DFT results

Q: What does r²SCAN give for ordered Ge<sub>0.5</sub>Si<sub>0.5</sub>Te (0001) [No. 160] (remark: may be polar)?
A: The surface energy is 0.2 J/m².

Task: estimate the r2SCAN+rVV10 result for KLiMgPSb (100) [No. 129].
Answer: surface energy 0.6 J/m²

Task: estimate the r²SCAN result for N<sub>2</sub>SnZn (11-20) [No. 156].
Answer: surface energy 1.5 J/m²

Task: estimate the r2SCAN+rVV10 result for ordered Ga<sub>0.2</sub>Al<sub>0.8</sub>As (01-12) [No. 160].
Answer: surface energy 1.1 J/m²

Task: estimate the r²SCAN result for BaCu<sub>4</sub>Se<sub>4</sub>Tl (111) [No. 65].
Answer: surface energy 0.4 J/m²

Q: What does r2SCAN+rVV10 give for CRu<sub>3</sub>Th (221) [No. 221]?
A: The surface energy is 2.7 J/m².

Q: What does GGA-PBEsol give for the (111) surface of W2MoTc [Fm-3m]?
A: The surface energy is 3.4 J/m².

Task: estimate the r²SCAN result for the (100) surface of Ti2Sn3O10 [Cmm2].
Answer: surface energy 1.1 J/m²

Q: What does r²SCAN give for the (100) surface of GdMnNi2Cu2 [Cmmm]?
A: The surface energy is 1.7 J/m².

Q: What does r²SCAN give for the (01-12) surface of CoNiSi4 [R-3m] (no spin)?
A: The surface energy is 1.5 J/m².

Task: estimate the r2SCAN+rVV10 result for BrCl<sub>3</sub>In<sub>3</sub> (100) [No. 221] (remark: perhaps lowered by a distortion).
Answer: surface energy 0.1 J/m²

Q: What does r2SCAN+rVV10 give for S (31-42) [No. 148]?
A: The surface energy is 0.2 J/m².

Task: estimate the r²SCAN result for Al<sub>6</sub>HfTa (116) [No. 107].
Answer: surface energy 1.6 J/m²

Q: What does r2SCAN+rVV10 give for the (221) surface of Cu2O [Pn-3m]?
A: The surface energy is 1.1 J/m².

Task: estimate the r2SCAN+rVV10 result for the (01-1) surface of Ga2OCl4 [P-1].
Answer: surface energy 0.1 J/m²

Q: What does r²SCAN give for the (211) surface of Ra2Pb [Fm-3m] (remark: perhaps lowered by a distortion)?
A: The surface energy is 0.5 J/m².

Q: What does r2SCAN+rVV10 give for CoLiMg<sub>6</sub>O<sub>18</sub>Ta<sub>4</sub> (10-11) [No. 143] (NSP calculation) (remark: may be polar)?
A: The surface energy is 1.7 J/m².

Task: estimate the GGA-PBEsol result for Hf<sub>2</sub>MoOZr (101) [No. 123] (remark: perhaps lowered by a distortion).
Answer: surface energy 2.2 J/m²

Q: What does r²SCAN give for Al<sub>6</sub>O<sub>12</sub>W (001) [No. 1]?
A: The surface energy is 1.5 J/m².

Q: What does r²SCAN give for Hf<sub>6</sub>OSn<sub>2</sub> (110) [No. 225]?
A: The surface energy is 1.5 J/m².

Task: estimate the GGA-PBEsol result for CuIrTe<sub>2</sub> (01-11) [No. 164].
Answer: surface energy 0.6 J/m²

Q: What does r²SCAN give for Bi<sub>2</sub>Cs<sub>3</sub>O<sub>12</sub>V<sub>3</sub> (10-12) [No. 173]?
A: The surface energy is 0.3 J/m².

Task: estimate the r²SCAN result for B<sub>2</sub>Dy<sub>3</sub>Er<sub>3</sub>Pb<sub>2</sub> (001) [No. 47].
Answer: surface energy 1.1 J/m²

Q: What does r²SCAN give for anticotunnite Li<sub>2</sub>O (100)?
A: The surface energy is 0.8 J/m².

Q: What does r²SCAN give for As<sub>2</sub>Sn (100) [No. 55]?
A: The surface energy is 0.1 J/m².

Task: estimate the r2SCAN+rVV10 result for CRe<sub>2</sub> (10-11) [No. 194].
Answer: surface energy 3.5 J/m²

Task: estimate the r2SCAN+rVV10 result for Se<sub>2</sub>Sn<sub>3</sub>Te (010) [No. 14].
Answer: surface energy 0.3 J/m²

Q: What does r2SCAN+rVV10 give for ordered In<sub>0.5</sub>Al<sub>0.5</sub>N (100) [No. 33]?
A: The surface energy is 2.0 J/m².

Q: What does r2SCAN+rVV10 give for Bi<sub>2</sub>CdSr<sub>2</sub> (010) [No. 36]?
A: The surface energy is 0.7 J/m².

Task: estimate the r²SCAN result for the (203) surface of Li3InP2 [P42/nmc].
Answer: surface energy 0.6 J/m²

Q: What does GGA-PBEsol give for Os<sub>4</sub>ScZr<sub>3</sub> (100) [No. 229]?
A: The surface energy is 2.9 J/m².

Q: What does r²SCAN give for CoFeGdNi<sub>3</sub> (001) [No. 38]?
A: The surface energy is 1.9 J/m².